Computed values

| Crystal | Symmetry | Case | expt. | Method | Remark | Result |
|---|---|---|---|---|---|---|
| RuNi2Si6 | P-3m1 | +4.5% shear strain between [11-20] and [1-100] | - | AM05 | - | mean density of states in a window of roughly ±0.2 eV centred on EF 0.271 states/eV per atom |
| half-Heusler MnCoTe | - | - | - | revTPSS | - | mean density of states in a window of roughly ±0.2 eV centred on EF 0.398 states/eV per atom; Fermi-surface average of vF 4.868 10⁵ m/s; electron spin polarization in an energy window around EF 99.98 %; highest spin magnetic moment among all atomic sites 3.552 μB |
| Ag2BiPO6 | R3 | -1.2% uniaxial strain along [0001] | - | PW91 | doubtful | mean density of states in a window of roughly ±0.2 eV centred on EF 0.196 states/eV per atom |
| Mn₆PtNiN₂ | P4/mmm, No. 123 | - | - | LDA | - | mean density of states in a window of roughly ±0.2 eV centred on EF 1.158 states/eV per atom |
| cubic Laves phase LaNi₂ | - | +1% biaxial strain parallel to (111) | - | PBE | - | mean density of states in a window of roughly ±0.2 eV centred on EF 0.587 states/eV per atom; total energy per atom referenced to zero strain 1.448 meV per atom; average in-plane stress (σxx + σyy)/2 (tensile > 0) 1.366 GPa |
| CaMn2As2 | P-3m1 | - | - | PBE | doubtful | mean density of states in a window of roughly ±0.2 eV centred on EF 0.258 states/eV per atom |
| Pt₆GeSi₂ | P6̄2m, No. 189 | uniaxially strained by -1% along [112̄0] | - | PBE | - | mean density of states in a window of roughly ±0.2 eV centred on EF 0.210 states/eV per atom |
| HfPtSe₄ | P3̄m1, No. 164 | -2.25% biaxial strain parallel to (0001) | - | LDA | - | mean density of states in a window of roughly ±0.2 eV centred on EF 0.125 states/eV per atom |
| tungsten mononitride (WN) | P6₃/mmc, No. 194 | - | WN (phase not stated): Young's modulus = 390 GPa (single crystal) | PBEsol | - | mean density of states in a window of roughly ±0.2 eV centred on EF 0.385 states/eV per atom; Fermi-surface average of vF 8.318 10⁵ m/s; Hill-averaged shear modulus GH 251.2 GPa; polycrystalline Young's modulus (Hill) 625.7 GPa; ΔE relative to the WZ phase -180.7 meV per atom |
| LaZn₂AlAs | P4/nmm, No. 129 | - | - | WC | - | mean density of states in a window of roughly ±0.2 eV centred on EF 0.315 states/eV per atom |
| VNb₂CN₂ | P3m1, No. 156 | - | - | AM05 | - | mean density of states in a window of roughly ±0.2 eV centred on EF 0.551 states/eV per atom |
| Ge₂P₂Te | - | 2D form, +2.4% in-plane biaxial strain | - | PBEsol | - | mean density of states in a window of roughly ±0.2 eV centred on EF 0.392 states/eV per atom; total energy per atom referenced to zero strain 12.64 meV per atom; average in-plane stress σ2D (+ tensile, − compressive) 3.654 N/m |
| dititanium nitride (Ti₂N) | P4₂/mnm, No. 136 | lattice parameters set to Zr₂N values | - | PBEsol | - | mean density of states in a window of roughly ±0.2 eV centred on EF 0.654 states/eV per atom |
| Ag₂CdPb | Pmm2, No. 25 | - | - | PBE | - | mean density of states in a window of roughly ±0.2 eV centred on EF 0.312 states/eV per atom; Fermi-surface average of vF 8.813 10⁵ m/s; Hill-averaged shear modulus GH 7.77 GPa; polycrystalline Young's modulus (Hill) 22.24 GPa; polycrystalline Poisson's ratio ν (Hill average) 0.431; vL (polycrystal) 2.537 km/s |
| TiWC | P3m1, No. 156 | - | - | PBEsol | - | mean density of states in a window of roughly ±0.2 eV centred on EF 0.345 states/eV per atom; Fermi-surface average of vF 2.228 10⁵ m/s; Hill-averaged shear modulus GH 125.0 GPa; polycrystalline Young's modulus (Hill) 322.7 GPa; second-order elastic constant C11 475.1 GPa; second-order elastic constant C12 171.1 GPa |
| Si₅C₃Ge₂ | R3m, No. 160 | - | - | r2SCAN | doubtful: the k-mesh, or the interpolation on it, may be too coarse | mean density of states in a window of roughly ±0.2 eV centred on EF 0.195 states/eV per atom |